MACE-MPA-0 (machine-learned potential) gives KNaLiSb in R3m (remark: without LO-TO splitting) a highest Γ-point phonon frequency of 263 cm⁻¹.